Simulation summary

At the HSE06 on r2SCAN geometries level, one Au interstitial in FSG (SiOF) with 7% F (electron chemical potential at midgap) (remark: not checked against measurements; the glass is a bond-switching model) shows a q of the most stable charge state of 1 e.
At the LAK on r2SCAN geometries level, an O atom (bonded to 3 Ga; 2.66 Å from the defect) at interstitial H (charge -1; as a hydroxyl; nearest metals Ga at 2.4 Å, Ga at 2.6 Å, Ga at 2.7 Å, Zn at 3.0 Å and Ga at 3.2 Å) in amorphous Ga-Zn oxide (Ga:Zn = 5:1) (remark: such values missed their lab check; a learned potential made the glass; metals trap two of the electrons) shows a nuclear quadrupole coupling constant C_Q of ¹⁷O of 4.71 MHz.
At the r²SCAN level, an extra Re atom in amorphous MoN (relaxed from the largest voids, mean over sites) (remark: not checked against measurements; a learned potential made the glass; the glass settled further at some sites) shows a formation energy in the Re-rich limit (bulk Re reference) of 1.10 eV.
According to r²SCAN, an O atom (bonded to 4 Zn at 1.90 to 2.09 Å) in amorphous multicomponent oxide with In, Ga and Zn cations in a mole ratio of 1:1:4 (defect-free quenched configuration #5) (remark: such values missed their lab check; a learned potential made the glass) has a nuclear quadrupole coupling constant C_Q of ¹⁷O of -2.28 MHz and an asymmetry ηQ of the quadrupole coupling tensor of 0.56.
At the r²SCAN level, a free-standing 0.8 nm thick (10-10) film of Pd2Al3 in P-3m1, trigonal (atomic layers: 7, termination: Al on both faces) (remark: this method missed its lab check on elements' work functions) shows a WF of 4.04 eV.
According to ωB97M-V/C-PCM//B3LYP-D4, the oxidation of the Si-Si bond in the silicon cluster model SiH(SiH3)2-SiH3 by H2O2 in aqueous solution (with 1 more explicit water and 1 M etchant, oxidation over multiple steps) (remark: this method missed its lab check) has a relative Gibbs energy of the pre-reactive complex (25 °C, separated reactants as zero) of 34.6 kJ/mol, a Gibbs free energy change at 25 °C from the separated reactants to transition state 1 (Si-O bond-forming step) of 151.2 kJ/mol, a Gibbs free energy of the intermediate (bond intact) relative to the separated reactants at 25 °C of 146.0 kJ/mol, a Gibbs energy at 25 °C of the 2nd TS (forming bond Si–O, breaking bonds Si–Si and O–O) minus that of the separated reactants of 142.5 kJ/mol and a relative free energy of the product complex (PC) at 25 °C, with the sum of the isolated reactants set to zero of -454.7 kJ/mol.
At the HSE06 on r2SCAN geometries level, a Ga atom (bonded to 4 O at 1.82 to 1.88 Å) (the lower in coupling of 2 such) in a-InGaO (In:Ga = 1:2) (defect-free quenched configuration #5) (remark: such values missed their lab check; a learned potential made the glass) shows a ⁷¹Ga quadrupole coupling C_Q (eQV_zz/h) of -14.2 MHz.
At the r2SCAN ΔSCF on r2SCAN+rVV10 geometries level, an N atom (bonded to H and 2 C, and to Si of the surface) of intact adsorbed HNEtMe on CoSi2(111) (bare, Si-Co-Si termination) (adsorbate coverage of 0.91 per nm²) (remark: not checked against measurements) shows a core-level N 1s binding-energy shift (relative to N bonded to H and 2 C in gaseous HNEtMe, after adding the adsorbate-free surface's work function) of 1.25 eV, an initial-state part of the N 1s shift (relative to N bonded to H and 2 C in gaseous HNEtMe, after adding the adsorbate-free surface's work function) of 4.08 eV and a final-state (screening) part of the N 1s shift (relative to N bonded to H and 2 C in gaseous HNEtMe, after adding the adsorbate-free surface's work function) of -2.83 eV.